formula, case, theory, outward normal displacement of Ru at t = 13.74 fs [Å], outward normal displacement of Ru at t = 25.51 fs [Å], outward normal displacement of Ru at t = 40.89 fs [Å], outward normal displacement of Ru at t = 58.16 fs [Å], outward normal displacement of Ru at t = 76.16 fs [Å], outward normal displacement of Ru at t = 97.16 fs [Å]
(0001)-oriented ruthenium with 4.0 × 10¹⁴ oxygen atoms/cm² added to its bare surface, "recoil ejection of Ru from the surface, outward kick perpendicular to the surface on the Ru atom (9 Ru-Ru plus 1 Ru-O surface bonds, 1.13 Å below the top atom), 0.76 nm² supercell at 0 K, one trajectory after 9.804 eV recoil", r2SCAN molecular dynamics, 0.58, 1.02, 1.55, 2.08, 2.55, 3.01